1. Be2Cd3Se2Te3 (R3m): PET-OMat-S (machine-learned potential) elastic modulus C<sub>44</sub> 17.52 GPa, VRH Poisson's ratio 0.331, polycrystalline longitudinal sound velocity 3.557 km s⁻¹, transverse elastic wave velocity in the polycrystal 1.789 km s⁻¹, Θ<sub>D</sub> (elastic) 196.2 K
2. Cs2MgSnTe4 (I-42m): PET-MAD-S 1.6 (machine-learned potential) elastic modulus C<sub>44</sub> 8.83 GPa, VRH Poisson's ratio 0.260, polycrystalline longitudinal sound velocity 2.515 km s⁻¹, transverse elastic wave velocity in the polycrystal 1.432 km s⁻¹, Θ<sub>D</sub> (elastic) 138.7 K
3. Nb<sub>3</sub>Cr<sub>2</sub>Mo<sub>4</sub> (P-3m1, no. 164), constrained to the Nb<sub>3</sub>W<sub>2</sub>Mo<sub>4</sub> lattice: DFT (PBEsol) elastic modulus C<sub>44</sub> 99.71 GPa, VRH Poisson's ratio 0.313, polycrystalline longitudinal sound velocity 5.731 km s⁻¹, transverse elastic wave velocity in the polycrystal 2.989 km s⁻¹, Θ<sub>D</sub> (elastic) 394.9 K
4. MnPd2PtNi4 (P4/mmm): MACE-MPA-0 (machine-learned potential) elastic modulus C<sub>44</sub> 113.2 GPa, VRH Poisson's ratio 0.311, polycrystalline longitudinal sound velocity 5.026 km s⁻¹, transverse elastic wave velocity in the polycrystal 2.634 km s⁻¹, Θ<sub>D</sub> (elastic) 372.3 K
5. TaNb2CN2 (P-3m1): MACE-MPA-0 (machine-learned potential) elastic modulus C<sub>44</sub> 133.2 GPa, VRH Poisson's ratio 0.382, polycrystalline longitudinal sound velocity 6.674 km s⁻¹, transverse elastic wave velocity in the polycrystal 2.921 km s⁻¹, Θ<sub>D</sub> (elastic) 440.0 K
6. Sc<sub>8</sub>Ge<sub>4</sub>TeSe<sub>3</sub> (R-3m, no. 166): DFT (PBEsol) elastic modulus C<sub>44</sub> 64.39 GPa, VRH Poisson's ratio 0.267, polycrystalline longitudinal sound velocity 5.209 km s⁻¹, transverse elastic wave velocity in the polycrystal 2.936 km s⁻¹, Θ<sub>D</sub> (elastic) 354.2 K
7. MgInCoCl6 (P312): MACE-MPA-0 (machine-learned potential) elastic modulus C<sub>44</sub> 8.17 GPa, VRH Poisson's ratio 0.249, polycrystalline longitudinal sound velocity 3.298 km s⁻¹, transverse elastic wave velocity in the polycrystal 1.908 km s⁻¹, Θ<sub>D</sub> (elastic) 214.5 K
8. CrAg5P (P4/mmm): MACE-MPA-0 (machine-learned potential) (remark: not the ground state) elastic modulus C<sub>44</sub> 28.94 GPa, VRH Poisson's ratio 0.348, polycrystalline longitudinal sound velocity 3.712 km s⁻¹, transverse elastic wave velocity in the polycrystal 1.791 km s⁻¹, Θ<sub>D</sub> (elastic) 227.2 K
9. In2AlP2As (P3m1): PET-OMAD-S (machine-learned potential) elastic modulus C<sub>44</sub> 26.33 GPa, VRH Poisson's ratio 0.298, empirically estimated Vickers hardness 4.600 GPa, polycrystalline longitudinal sound velocity 4.888 km s⁻¹, transverse elastic wave velocity in the polycrystal 2.620 km s⁻¹, Θ<sub>D</sub> (elastic) 299.8 K
10. PbGe<sub>8</sub>C (R3m, no. 160): MACE-MPA-0 (machine-learned potential) elastic modulus C<sub>44</sub> 16.71 GPa, VRH Poisson's ratio 0.334, polycrystalline longitudinal sound velocity 3.823 km s⁻¹, transverse elastic wave velocity in the polycrystal 1.909 km s⁻¹, Θ<sub>D</sub> (elastic) 225.0 K
11. Cd<sub>3</sub>Zn<sub>4</sub>S<sub>5</sub>Se<sub>2</sub> (R3m, no. 160): MACE-MPA-0 (machine-learned potential) elastic modulus C<sub>44</sub> 14.29 GPa, VRH Poisson's ratio 0.339, polycrystalline longitudinal sound velocity 4.130 km s⁻¹, transverse elastic wave velocity in the polycrystal 2.040 km s⁻¹, Θ<sub>D</sub> (elastic) 237.5 K
12. MgZnPbTiO<sub>6</sub> (R3, no. 146): PET-OMat-S (machine-learned potential) elastic modulus C<sub>44</sub> 50.61 GPa, VRH Poisson's ratio 0.319, polycrystalline longitudinal sound velocity 5.846 km s⁻¹, transverse elastic wave velocity in the polycrystal 3.014 km s⁻¹, Θ<sub>D</sub> (elastic) 443.1 K